Within PW91, a two-dimensional (2D) nanosheet of In2GaS3 is found to have an electron affinity of 4.25 eV.
A two-dimensional (2D) nanosheet of orthorhombic ordered SnS1.5Se0.5 (space group Pmc2_1) (1 layer) was studied in PBE+D3 (remark: doubtful), where its electron affinity equals 5.14 eV.